Computed values

crystal & space group & case & method & remark & result \\
\hline
InSb₃Se₃Te₃ & Cm, no. 8 & two-dimensional structure, 1 layer & r2SCAN+D4 & doubtful: it includes the strain energy of another functional's geometry & ΔE_f -0.21 eV atom⁻¹ \\
Mg5Zn2O7 & C2/m & neutral O vacancy (next to 4 Mg and 2 Zn), 42-atom cell, from the pure elements & PBE & - & E_f 5.29 eV \\
CdSiAs₂(112̄0) surface & R3m, no. 160 & 8.3 Å film & PBE & - & surface energy γ 0.20 J/m² \\
CoNi₂Ge₆ & Immm, no. 71 & - & PBE & - & DOS within ~0.4 eV of E_F 0.393 states/eV per atom \\
HfZr2N3 & P-3m1 & - & PET-OMat-S (machine-learned potential) & - & volume 12.0 Å3/atom \\
CsHgF₃ & P4/mmm, no. 123 & neutral point defect V_Hg, under -1.2% of biaxial strain in the (001) plane, 30-atom cell & PBE & doubtful & total magnetic moment per cell 0.437 μB; maximum spin magnetic moment on a single atom 0.041 μB \\
FeGa₃ & P4₂/mnm, no. 136 & - & r2SCAN & - & calculated largest energy gap near the Fermi level 0.565 eV; calculated gap between the highest occupied and lowest unoccupied levels 0.565 eV \\
Ti₂Sn₃S₁₀ & C2/m, no. 12 & - & PBE+D3(BJ) & - & calculated direct band gap 0.700 eV \\
HfTiGeSi₃(100) surface & C2, no. 5 & 4.3 Å film & PBEsol & - & surface energy γ 1.69 J/m² \\
K₂Sn₂AsSb(112̄0) surface & P3m1, no. 156 & 4.3 Å film & PBE & - & mean distance to the closest neighbouring atom 2.930 Å; geometric slab thickness excluding atomic radii 2.936 Å; minimum distance between any two atoms 2.595 Å \\
Al₃GaP₄(010) surface & Cm, no. 8 & 7.7 Å film & PBE0@PBE & - & calculated bandgap energy 3.25 eV \\
Hf₄NiP(101) surface & P4/mcc, no. 124 & 6.0 Å film & PBEsol & - & mean distance to the closest neighbouring atom 2.605 Å; geometric slab thickness excluding atomic radii 4.502 Å; minimum distance between any two atoms 2.541 Å \\
MoReS₂Se₂ & Cm, no. 8 & - & rev-vdW-DF2 & doubtful: it includes the strain energy of another functional's geometry & ΔE_f -0.56 eV atom⁻¹ \\
ScTaNb₂Re₂ & Imm2, no. 44 & - & PET-OMAD-S (machine-learned potential) & - & shear modulus (VRH average) 59.94 GPa; modulus of elasticity (Hill average) 163.1 GPa; maximum phonon frequency at Γ (simulation cell) 328.2 1/cm; ΔE_mix vs. Cm ScNb₃Re₂ and Cm ScTa₃Re₂ 12.05 meV per atom \\
NiIrSi2 & Pmn21 & - & PET-OMat-S (machine-learned potential) & without LO-TO splitting & maximum zone-center phonon frequency (no LO-TO splitting) 456 1/cm \\
PtIrPd₂Ge₂Si₂ & Pm, no. 6 & - & PBEsol & - & ΔE_f -0.59 eV atom⁻¹ \\